Computed values

Cd on Zr's site in monoclinic ZrO2 (P21/c) (in its lowest form at each charge) was studied in DFT-r2SCAN (remark: not checked against measurements), where its minimum principal component of the elastic dipole tensor, charge state -2, Fermi level at the valence band maximum (positive for expansion) equals 4.9 eV, its second-largest principal value of the elastic dipole tensor Pij at q = -2 with the Fermi level at the valence band edge (positive sign for expansion) equals 8.1 eV and its P_max(q = -2, EF = E_VBM), largest eigenvalue of the elastic dipole tensor (positive = expansion) equals 15.0 eV.
A nitrogen interstitial defect in cubic C (Fd-3m) (in the lowest form on its migration path) was studied in DFT-PBEsol (remark: the same calculation in r2SCAN missed its lab check), where its P_min (q = 0), lowest principal value of the elastic dipole tensor Pij (P > 0 for expansion) equals 11.6 eV, its second-largest principal component of the elastic dipole tensor for charge state 0 (positive if the defect expands the lattice) equals 13.4 eV and its largest principal value of the elastic dipole tensor in charge state 0 (positive for lattice expansion) equals 57.2 eV.
Within DFT-HSE06, Rh on Ga's site in beta-Ga2O3 (C2/m) (in its lowest form at each charge) (remark: not checked against measurements) is found to have a P_min (q = 0), lowest principal value of the elastic dipole tensor Pij (P > 0 for expansion) of 1.2 eV, a second-largest principal component of the elastic dipole tensor for charge state 0 (positive if the defect expands the lattice) of 2.8 eV and a largest principal value of the elastic dipole tensor in charge state 0 (positive for lattice expansion) of 3.2 eV.
Within DFT-r2SCAN, nickel on a lattice site in Si-I (in its lowest form at each charge) (remark: the spin is unsure) is found to have a minimum principal component of the elastic dipole tensor, charge state -2, Fermi level at the valence band maximum (positive for expansion) of -7.1 eV, a second-largest principal value of the elastic dipole tensor Pij at q = -2 with the Fermi level at the valence band edge (positive sign for expansion) of -6.4 eV and a P_max(q = -2, EF = E_VBM), largest eigenvalue of the elastic dipole tensor (positive = expansion) of 0.9 eV.